{"formula": "clean (110) facet of W", "case": "reaction [C4H3N]H* + Hf(NMe2)4 → [C4H3N]Hf(NMe2)3* + HNMe2 (Hf(NMe2)4 = tetrakis(dimethylamido)hafnium) at a full inhibitor layer of pyrrole (bound by pyrrole → C4H4N* + ½ H2; 4.7 per nm²), less one molecule per cell,, A = 1.48 nm², P = 10 Pa", "xc": "transition-state theory on optB88-vdW//r2SCAN+rVV10", "remark": "not checked against measurements; with estimated vibrations", "activation energy of the reaction from the adsorbed state, from the local Arrhenius slope at 250 °C [eV]": 0.30, "log10 of the first-order rate constant for reaction of the adsorbed species, in s⁻¹, at 250 °C": 5.6, "base-10 logarithm of the reverse rate coefficient in s⁻¹ at 250 °C": 9.8, "log10 of the reaction probability at 250 °C": -1.8}
{"formula": "indium-doped zinc blende AlN, 8.33 at.% on the cation sublattice", "case": "cell and ions relaxed to zero stress, single Al44In4N48 SQS cell", "xc": "LDA", "remark": "not checked against measurements", "energy difference from the wurtzite phase, E − E_wurtzite [meV per formula unit]": 44.7}